{"formula": "low-density non-crystalline InGaZnO4 (mass density 5.53 g/cm³)", "case": "O atom (bonded to 1 In and 2 Ga at 1.84 to 2.18 Å), defect-free, melt-quenched sample 3", "xc": "r2SCAN with semicore states", "remark": "such values missed their lab check; a learned potential made the glass", "¹⁷O quadrupolar coupling constant C_Q [MHz]": 5.68}